According to r²SCAN, Fe$_{2}$SrBa$_{3}$O$_{9}$ in P-3m1 (remark: doubtful) has a conduction-band effective mass of 3.06 m_e. At the N12 level, BaCF in C2/m (+3% shear strain between [100] and [010]) shows a conduction-band effective mass of 0.96 m_e. At the GLLB-SC level, BiBaSe$_{2}$F in P4/nmm (+1.5% uniaxial strain along [110], other dimensions held) shows a conduction-band effective mass of 0.18 m_e. At the HSE level, MgPb$_{3}$S$_{4}$ in P4/mmm (+3% biaxial strain in the (001) plane) shows a conduction-band effective mass of 0.19 m_e.